Calculated properties

With HSE06@PBE, we obtain for a freestanding sheet of Mg2SiSe6S (remark: doubtful) an EA of 4.39 eV.
With revTPSS, we obtain for LiVF3 in R-3 a highest spin magnetic moment among all atomic sites of 2.363 μB.
Calculations on OsIrTe4 in P2/m with DFT (PBE) yield a computed band gap E_g of 0.00 eV.
Calculations on TiPtSi in F-43m ([001] axis strained uniaxially by -1%) with DFT (PBE) yield a volumetric mass density of 8.803 g cm⁻³, an average nearest-neighbor distance of 2.551 Å, a shortest bond length from Pt to its first coordination sphere of 2.551 Å, a maximum first-shell Pt–neighbour separation r_max of 2.551 Å and a ⟨ε_⊥⟩ of 0.377 %.